Computed values

At the r2SCAN level, the oxygen vacancy with an added sulfur atom near the interface of orthorhombic Hf0.5Zr0.5O2(100) deposited on amorphous SiO2 (located 0.7 Å inside the orthorhombic Hf0.5Zr0.5O2 layer from interface 1) (remark: one site in one model; the same calculation in HSE06 missed its lab check) shows an ε(+2/0) above the valence band of orthorhombic-phase Hf0.5Zr0.5O2 of 1.68 eV.

According to r2SCAN, interstitial-type H defect near the interface of an orthorhombic Hf0.5Zr0.5O2(100) layer on non-crystalline Al2O3 (amorphous Al2O3 layer, 2.1 Å away from interface 2, bonded to 1 oxygen when the charge is +1 and to 1 aluminum when it is -1) (remark: one site in one model; a metastable level in HSE06; the same calculation in HSE06 missed its lab check) has an ε(0/-1) above the valence band of orthorhombic-phase Hf0.5Zr0.5O2 of 1.46 eV.